{"compound": "4H-SiC", "system": "Ag(i), net spin 1 μB at charge +2 and 0 μB at charge +1, in a metastable form at charge +1", "method": "HISS", "remark": "such values missed their lab check", "reorganization energy in charge state +2, from the optimized geometry of charge state +1 [eV]": 0.34, "Huang–Rhys factor S for relaxation in charge state +2 from the geometry of charge state +1": 4.7, "effective phonon energy ħΩ in charge state +2, along the +2/+1 configuration coordinate [meV]": 65, "reorganization energy in charge state +1, from the optimized geometry of charge state +2 [eV]": 0.36, "Huang–Rhys factor S for relaxation in charge state +1 from the geometry of charge state +2": 4.7, "effective phonon energy ħΩ in charge state +1, along the +2/+1 configuration coordinate [meV]": 68}
{"compound": "magnesium-doped wurtzite ZnO (4.17% of cation sites)", "system": "stress-free, one quasi-random Zn46Mg2O48 cell, lowest unconstrained path found for polarization reversal in 48 formula units", "method": "r2SCAN+rVV10", "saddle-point volume per cation site [Å3]": 23.91, "c/a ratio at the transition state": 1.607, "theoretical E_gap (at the transition state) [eV]": 1.31}
{"compound": "F-containing a-SiO2 after O → 2 F exchange at 2.1 O/nm² (rearranged structure)", "system": "reaction O(surface) + 2 HF(g) → 2 F(surface) + H2O(g), 1.45 nm² cell", "method": "HSE06//r2SCAN+rVV10", "remark": "not checked against measurements; one patch of a glass that a learned potential made", "integral reaction energy at this coverage, averaged from zero coverage [eV]": -1.03, "incremental reaction energy, averaged from 1.4 per nm² up to this coverage [eV]": -0.81}
{"compound": "amorphous In-Zn-O with In:Zn = 2:1", "system": "O atom (neighbours Zn at 1.93 Å (which has 4 O), Zn at 2.00 Å (4 O), Zn at 2.02 Å (4 O), In at 2.33 Å (6 O); 3.11 Å from the defect) at an O vacancy (charge +1; the missing O was bonded to 2 In and 2 Zn; nearest metals In at 1.8 Å, Zn at 2.3 Å, Zn at 2.6 Å, In at 2.6 Å and Zn at 3.3 Å)", "method": "LAK on r2SCAN geometries", "remark": "not checked against measurements; a learned potential made the glass; it may ionize in a larger cell; this form is never the stable one in HSE06", "¹⁷O a_iso [MHz]": -57.8, "¹⁷O hyperfine principal value (smallest in magnitude) [MHz]": -42.0, "oxygen-17 principal hyperfine parameter A of intermediate magnitude [MHz]": -42.0, "principal ¹⁷O HFCC (largest in magnitude) [MHz]": -89.5}
{"compound": "orthorhombic Hf0.5Zr0.5O2 between TiN(111) electrodes with 5.6 more O per nm²", "system": "O atom (bonded to 2 Ti at 2.02 to 2.19 Å and 2 Zr at 2.14 to 2.23 Å; 1.6 Å into the orthorhombic Hf0.5Zr0.5O2 from the electrode's outer plane that the polarization points away from) in a stack", "method": "r2SCAN", "remark": "one small model of the interface; the oxide has a head-to-head domain wall", "net atomic charge of O from Bader analysis of the ground state [e]": -1.35, "number of electrons gained by the core-ionized atom in bands within ~1 eV of EF": -0.01}
{"compound": "α-Al2O3", "system": "Ge(Al), in its lowest form at each charge", "method": "DD-r2SCAN", "remark": "not checked against measurements", "relaxation volume ΔV_rel of the -1 charge state, Fermi energy at the valence band edge [Å3]": 12.1, "relaxation volume ΔV_rel of the -1 charge state, Fermi energy at the conduction band edge [Å3]": 4.1, "sensitivity of the defect formation energy to biaxial tensile strain in the (001) plane, charge state -1, electron chemical potential at the VBM [meV/%]": -509, "dE^f/dε under [100] uniaxial tension, charge state -1, EF = EV [meV/%]": -180}
{"compound": "c-In2O3", "system": "P(O), net spin 1 μB at charge +2 and 0 μB at charge +1", "method": "r2SCAN + one-dimensional multiphonon theory with HSE06 coupling", "remark": "it has rearranged away from the named sites; one charge is never the lowest (negative U); other routes probably dominate; such values missed their lab check badly, and real capture can be far faster", "direct MPE electron capture cross section at 300 K (initial charge +2) [cm²]": 7.8e-15}
{"compound": "the gas-phase dissociation RhCp(CO)(py)⁻ → RhCp(CO)⁻ + pyridine", "system": "py: pyridine", "method": "ωB97M-V//ωB97X-D3(BJ)", "remark": "not checked against measurements", "ΔE of dissociation at 0 K [eV]": 0.39}
{"compound": "an isolated pair of neutral Ge and Pt atoms", "system": "lowest electronic state found, spin-unrestricted", "method": "scalar-relativistic r2SCAN", "net unpaired electron count at an internuclear distance of 0.35 Å": 2, "net unpaired electron count at an internuclear distance of 0.4 Å": 2, "net unpaired electron count at an internuclear distance of 0.45 Å": 2, "net unpaired electron count at an internuclear distance of 0.5 Å": 2, "net unpaired electron count at an internuclear distance of 0.6 Å": 2, "net unpaired electron count at an internuclear distance of 0.7 Å": 2}
{"compound": "isolated neutral S–Re atom pair", "system": "lowest electronic state found, positive if the Re end is positive", "method": "scalar-relativistic r2SCAN", "μ(R = 0.25 Å) [D]": -2.45, "μ(R = 0.3 Å) [D]": -3.27, "μ(R = 0.35 Å) [D]": -3.91, "μ(R = 0.4 Å) [D]": -3.59, "μ(R = 0.45 Å) [D]": -2.98, "μ(R = 0.5 Å) [D]": -2.70}
{"compound": "gaseous Fe(C4H6)(CO)3", "system": "name: (butadiene)tricarbonyliron", "method": "binary-encounter-Bethe (BEB) theory on Hartree-Fock orbitals with an ωB97M-V threshold", "remark": "not checked against measurements; Hartree-Fock's electronic state may differ from DFT's", "electron-impact ionization rate constant (Maxwellian EEDF, Te = 2 eV) [m³/s]": 5.1e-16, "electron-impact ionization rate constant (Maxwellian EEDF, Te = 3 eV) [m³/s]": 3.3e-15, "electron-impact ionization rate constant (Maxwellian EEDF, Te = 5 eV) [m³/s]": 2e-14, "electron-impact ionization rate constant (Maxwellian EEDF, Te = 10 eV) [m³/s]": 1.1e-13}
{"compound": "monoclinic HfO2", "space_group": "P21/c", "system": "Nb on Hf's site next to a vacancy of O, on the O site with 4 Hf neighbours at a mean 2.20 Å, net spin 0 μB at charge +1 and 1 μB at charge 0", "method": "DD-r2SCAN", "E(+1/0) - E_VBM [eV]": 4.26, "E_CBM - E(+1/0) [eV]": 2.32}